InGaZnO4 in the amorphous phase, O atom (bonded to 1 In, 1 Ga and 2 Zn at 1.81 to 2.58 Å), defect-free, melt-quenched sample 3 by LAK on r²SCAN geometries (remark: such values missed their lab check; a learned potential made the glass) → electric quadrupole coupling constant C_Q of the O-17 nucleus -3.17 MHz